Computed values

Crystal & Space group & Functional & Result \\
\hline
C15 YNi$_2$ & - & r2SCAN meta-GGA & rms displacement along one axis at 0 K (Y) 0.041 Å; rms displacement along one axis at 0 K (Ni) 0.043 Å \\
BaYSe$_2$F & P4/mmm, No. 123 & r2SCAN+rVV10 & rms displacement at 298 K (Ba, c) 0.115 Å; rms displacement at 298 K (Ba, perpendicular to c) 0.157 Å; rms displacement at 298 K (Y, c) 0.072 Å; rms displacement at 298 K (Y, perpendicular to c) 0.083 Å; rms displacement at 298 K (Se, c) 0.157 Å; rms displacement at 298 K (Se, perpendicular to c) 0.108 Å \\